Crystal	Case	Theory	Remark	Result
t-ZrO2:Sr (P42/nmc) with 3.12% Sr on the cation sublattice and 1.56% charge-compensating V_O on the O sublattice	in-plane lattice fixed to the polar phase's (111) plane at +1% biaxial strain, most stable orientation of this phase, one Zr31SrO63 special quasirandom structure	r2SCAN+rVV10	-	effective coordination number of Sr 7.5; mean bond length of Sr 2.487 Å; effective coordination number of Zr 6.4; mean bond length of Zr 2.148 Å; effective coordination number of O 3.2; mean bond length of O 2.152 Å
perovskite SrTiO3 with 3 Sr replaced by Ba in a supercell of 8 formula units	Cm (No. 8), one SQS, σ_ij = 0	r2SCAN+rVV10	not checked against measurements	effective coordination number of Sr 11.8; largest displacement of Sr from its ideal site 0.09 Å; mean bond length of Ti 1.953 Å; shortest bond of Ti 1.873 Å; effective coordination number of Ti 5.7; largest displacement of Ti from its ideal site 0.14 Å
polar orthorhombic (Pca21) Hf0.25Zr0.75O2 with Sr on 3.12% of the cation sites and compensating vacancies on 1.56% of the O sites	stress-free, one quasi-random Zr24Hf7SrO63 cell	r2SCAN+rVV10	-	effective coordination number of Sr 6.3; mean bond length of Sr 2.444 Å; effective coordination number of Zr 6.6; mean bond length of Zr 2.142 Å; effective coordination number of Hf 6.7; mean bond length of Hf 2.132 Å
antipolar Pbca-HfO2 with 3.12% of the host cations replaced by strontium and 1.56% of the oxygen sites left vacant to compensate	in-plane lattice fixed to the polar phase's (001) plane at 0% biaxial strain, most stable orientation of this phase, one Hf31SrO63 special quasirandom structure	r2SCAN+rVV10	-	effective coordination number of Sr 6.4; mean bond length of Sr 2.463 Å; effective coordination number of Hf 6.7; mean bond length of Hf 2.131 Å; effective coordination number of O 3.4; mean bond length of O 2.131 Å
perovskite SrTiO3 with 1 Sr replaced by Zn in a supercell of 4 formula units	stress-free, space group Pm	r2SCAN+rVV10	not checked against measurements	effective coordination number of Sr 9.3; largest displacement of Sr from its ideal site 0.30 Å; mean bond length of Ti 1.930 Å; shortest bond of Ti 1.791 Å; effective coordination number of Ti 5.2; largest displacement of Ti from its ideal site 0.27 Å
strontium-doped HfO2, monoclinic P21/c polymorph, 6.25% cation-site substitution, 3.12% of O sites vacant as compensation	in-plane lattice fixed to the polar phase's (001) plane at 0% biaxial strain, most stable orientation of this phase, one Hf30Sr2O62 special quasirandom structure	r2SCAN+rVV10	-	effective coordination number of Sr 5.8; mean bond length of Sr 2.396 Å; effective coordination number of Hf 6.5; mean bond length of Hf 2.118 Å; effective coordination number of O 3.3; mean bond length of O 2.123 Å
polar orthorhombic (Pca21) ZrO2 with Sr on 6.25% of the cation sites and compensating vacancies on 3.12% of the O sites, with the dopants filling adjacent cation planes in turn, normal to the polar phase's b axis	Zr30Sr2O62 cell at its equilibrium lattice parameters	r2SCAN+rVV10	-	effective coordination number of Sr 6.9; mean bond length of Sr 2.486 Å; effective coordination number of Zr 6.4; mean bond length of Zr 2.137 Å; effective coordination number of O 3.2; mean bond length of O 2.139 Å
t-Hf0.5Zr0.5O2:Sr (P42/nmc) with 3.12% Sr on the cation sublattice and 1.56% charge-compensating V_O on the O sublattice	in-plane lattice fixed to the polar phase's (001) plane at -1% biaxial strain, most stable orientation of this phase, one Zr16Hf15SrO63 special quasirandom structure	r2SCAN+rVV10	-	effective coordination number of Sr 6.9; mean bond length of Sr 2.437 Å; effective coordination number of Hf 6.4; mean bond length of Hf 2.124 Å; effective coordination number of Zr 6.7; mean bond length of Zr 2.148 Å
tetragonal polymorph of ZrO2 (P42/nmc) with 3.12% of its cation sites taken by Sr and 3.12% by W	fully relaxed Zr30SrWO64 supercell, one special quasi-random structure	r2SCAN+rVV10	-	effective coordination number of Sr 7.9; mean bond length of Sr 2.428 Å; effective coordination number of Zr 6.5; mean bond length of Zr 2.150 Å; effective coordination number of W 4.2; mean bond length of W 1.828 Å
polar orthorhombic (Pca21) HfO2 with Sr on 9.38% of the cation sites and compensating vacancies on 4.69% of the O sites	stress-free, one quasi-random Hf29Sr3O61 cell	r2SCAN+rVV10	the polar phase is strongly distorted	effective coordination number of Sr 7.0; mean bond length of Sr 2.459 Å; effective coordination number of Hf 6.3; mean bond length of Hf 2.118 Å; effective coordination number of O 3.2; mean bond length of O 2.126 Å
antipolar Pbca-Hf0.5Zr0.5O2 with 9.38% of the host cations replaced by strontium and 4.69% of the oxygen sites left vacant to compensate	fully relaxed Zr15Hf14Sr3O61 supercell, one special quasi-random structure	r2SCAN+rVV10	-	effective coordination number of Sr 6.5; mean bond length of Sr 2.471 Å; effective coordination number of Hf 6.4; mean bond length of Hf 2.112 Å; effective coordination number of Zr 6.5; mean bond length of Zr 2.141 Å
perovskite SrTiO3 with 7 Sr replaced by Ca in a supercell of 8 formula units	one quasi-random cell, stress-free, space group Pm	r2SCAN+rVV10	not checked against measurements	effective coordination number of Sr 8.8; largest displacement of Sr from its ideal site 0.12 Å; mean bond length of Ti 1.953 Å; shortest bond of Ti 1.917 Å; effective coordination number of Ti 6; largest displacement of Ti from its ideal site 0.05 Å